DFT results

* Cu2Ti5O11 (P-1), (101) surface, on: cation: r2SCAN meta-GGA adsorption energy of CO on a metal or metalloid ion -1.33 eV, adsorption energy of H2O on a metal or metalloid ion -0.99 eV, adsorption energy of CO on a metal or metalloid ion less that of H2O -0.33 eV
* Ti₂TaAu₂N₂ (P6₃/mmc), (0001) slab: r2SCAN meta-GGA (remark: on (0001), next to Au) barrier to splitting gaseous H2O in r2SCAN 1.50 eV, barrier to splitting adsorbed H2O in r2SCAN 1.77 eV, transition-state energy for splitting H2O in r2SCAN 1.50 eV, energy of H2O's fragments side by side in r2SCAN 1.11 eV
* Li2MgO2 (P-3m1): r2SCAN meta-GGA shear modulus 92 GPa, Young's modulus 219 GPa
* Li₃Mn₂SiTe₆ (C2): r2SCAN meta-GGA magnetic moment 0.75 μB per atom
* Sc₃B₅Sb (Cmcm): r2SCAN meta-GGA volume 12.7 Å³ per atom
* CuMg₂InW₄O₁₆ (C2): HSE06 hybrid DFT volume 14.3 Å³ per atom
* Be₄PoSe₃ (Pm), hydrogen interstitial: r2SCAN+rVV10, against HSE06's band edges defect's deepest level, from the nearer band edge 0.17 eV, defect's donor level, below the conduction-band bottom 1.74 eV, defect's acceptor level, above the valence-band top 0.17 eV, formation energy of interstitial H⁺ at the valence-band top 2.01 eV
* Zr₂TaWC₄ (R-3m): r2SCAN meta-GGA formation energy -0.68 eV per atom
* cubic indium(III) oxide: r2SCAN meta-GGA electronic permittivity by r2SCAN 4.32; vs expt.: electronic permittivity 4.5
* CaLaGe₃ (Cmcm), (170) slab: r2SCAN meta-GGA work function 3.59 eV
* Pb₆La₂HfSn₂Te₁₃ (P-1): r2SCAN+rVV10 bulk modulus 31 GPa
* Ca₂LaHf₆N₉ (P-31m): r2SCAN meta-GGA shear modulus 149 GPa, Young's modulus 362 GPa